DFT results

Within N12, substitutional lithium on the gold site in Sr2Pt3AuSi4 (space group P-4m2) (site fraction 1/4) is found to have a mean density of states in a window of roughly ±0.4 eV centred on E_F of 0.425 states/eV per atom. Within HSE, substitutional iron on the nickel site (site 2 of 2) in Ni6ZnSn (space group P-6m2) (site fraction 1/18) (remark: doubtful: the cell isn't fully relaxed) is found to have a mean density of states in a window of roughly ±0.4 eV centred on E_F of 0.258 states/eV per atom, a spin polarisation near the Fermi level of -8.49 %, a total spin moment per cell of 13.56 μB and a largest on-site spin moment of 3.288 μB. Within r2SCAN+rVV10+SOC, substitutional thallium on the gallium site in Co2Ga2Ge (space group P-3m1) (site fraction 1/12) is found to have a mean density of states in a window of roughly ±0.4 eV centred on E_F of 0.633 states/eV per atom. Substitutional lead on the antimony site in Ni3Sb (space group Pm-3n) (site fraction 1/8) was studied in r²SCAN, where its mean density of states in a window of roughly ±0.4 eV centred on E_F equals 1.154 states/eV per atom. Within r2SCAN+SOC, a neutral La interstitial in La3Pd (space group Cmcm) (24-atom cell) is found to have a mean density of states in a window of roughly ±0.4 eV centred on E_F of 1.153 states/eV per atom. Within MS0, Zr2AgIn (space group I4/mmm) is found to have a mean density of states in a window of roughly ±0.4 eV centred on E_F of 0.911 states/eV per atom. Within r²SCAN, Rh3Pt (space group I4/mmm) is found to have a mean density of states in a window of roughly ±0.4 eV centred on E_F of 1.456 states/eV per atom, a VRH shear modulus G of 145.9 GPa, a Young's modulus (Voigt–Reuss–Hill average) of 373.0 GPa, a Poisson's ratio (Voigt–Reuss–Hill average) of 0.278, a longitudinal wave velocity of the polycrystalline aggregate of 5.659 km s⁻¹ and a transverse wave speed c_T in a polycrystalline solid of 3.136 km s⁻¹. Within rev-vdW-DF2, substitutional antimony on the tin site in alpha-SnO (space group P4/nmm) (6.25% Sb doping) is found to have a mean density of states in a window of roughly ±0.4 eV centred on E_F of 0.083 states/eV per atom. Sc substituting for Zr in HfZrAl4 (space group F-43m) (1 in 4) was studied in r²SCAN, where its mean density of states in a window of roughly ±0.4 eV centred on E_F equals 0.346 states/eV per atom. A neutral N vacancy (site 2 of 4) in Ti3Nb2CN4 (space group I4mm) (50-atom cell) was studied in r2SCAN+D3(BJ), where its mean density of states in a window of roughly ±0.4 eV centred on E_F equals 0.386 states/eV per atom. Within r²SCAN, neutral antisite antimony on the indium sublattice (site 1 of 3) in In5As2Sb3 (space group C2/m) (supercell of 30 atoms) is found to have a mean density of states in a window of roughly ±0.4 eV centred on E_F of 0.478 states/eV per atom. Within HSE, Lu substituting for Ti in TiRh3 (space group Pm-3m) (12.5% Lu) is found to have a mean density of states in a window of roughly ±0.4 eV centred on E_F of 0.609 states/eV per atom. A neutral Ga-on-Mo antisite in Hf2MoGa5 (space group I4/mmm) (32-atom cell) was studied in r²SCAN, where its mean density of states in a window of roughly ±0.4 eV centred on E_F equals 0.381 states/eV per atom. V3Sn5Ge (space group C2) was studied in r²SCAN, where its mean density of states in a window of roughly ±0.4 eV centred on E_F equals 0.417 states/eV per atom, its spin polarisation near the Fermi level equals -13.78 %, its VRH shear modulus G equals 61.97 GPa, its Young's modulus (Voigt–Reuss–Hill average) equals 155.1 GPa, its largest on-site spin moment equals 1.462 μB and its E_mix (ref. VGe2 and VSn2, both P6222) equals 32.14 meV per atom. Sc3ZnO (space group P6_3/m) was studied in HSE, where its mean density of states in a window of roughly ±0.4 eV centred on E_F equals 0.664 states/eV per atom. A neutral lead vacancy defect (site 2 of 2) in LiFePb2O6 (space group R3) (supercell of 40 atoms) was studied in AM05, where its mean density of states in a window of roughly ±0.4 eV centred on E_F equals 0.236 states/eV per atom, its spin polarisation near the Fermi level equals -80.01 %, its total spin moment per cell equals 8.085 μB and its largest on-site spin moment equals 1.762 μB. Within LDA (VWN), Sc2PdAg (space group Fm-3m) is found to have a mean density of states in a window of roughly ±0.4 eV centred on E_F of 0.863 states/eV per atom. Co2Si (space group Pnma) was studied in DFT-LDA, where its mean density of states in a window of roughly ±0.4 eV centred on E_F equals 1.046 states/eV per atom, its spin polarisation near the Fermi level equals -4.01 % and its largest on-site spin moment equals 0.197 μB. A neutral palladium interstitial in PtPdTeSe3 (space group Pc) (supercell of 24 atoms) was studied in r²SCAN, where its mean density of states in a window of roughly ±0.4 eV centred on E_F equals 0.344 states/eV per atom. Ti2FeIr2PdGa2 (space group P-4m2) was studied in r²SCAN, where its mean density of states in a window of roughly ±0.4 eV centred on E_F equals 0.400 states/eV per atom. Within r2SCAN+D3(BJ)-ATM, substitutional indium on the palladium site in PdCuZn2 (space group P4/mmm) (site fraction 1/8) is found to have a mean density of states in a window of roughly ±0.4 eV centred on E_F of 0.284 states/eV per atom. A neutral iridium vacancy defect (next to 12 Ir) in RuIr3 (space group P4/mmm) (supercell of 32 atoms) was studied in DFT-LDA, where its mean density of states in a window of roughly ±0.4 eV centred on E_F equals 0.948 states/eV per atom. Within r²SCAN, PtFe5 (space group P-1) is found to have a mean density of states in a window of roughly ±0.4 eV centred on E_F of 0.495 states/eV per atom, a spin polarisation near the Fermi level of -50.08 % and a largest on-site spin moment of 2.903 μB. Within r²SCAN, a neutral nitrogen interstitial in ZrBi (space group P2_13) (supercell of 32 atoms) is found to have a mean density of states in a window of roughly ±0.4 eV centred on E_F of 0.453 states/eV per atom.